First-principles data

the aqueous cleavage of the Ge-Ge bond of GeH(GeH3)F-GeH3 (a cluster model of germanium) by water, 3 further explicit waters, in pure water, associative path by ωB97M-V/C-PCM//B3LYP-D4 (remark: this method missed its lab check; no saddle was found, so a constrained structure stands in for it; in ωB97M-V/SMD it lies below a neighboring minimum, so is no barrier from that side) -> Gibbs free energy of the first transition state (Ge-O bond formation) relative to the separated reactants at 25 °C 28.9 kJ mol⁻¹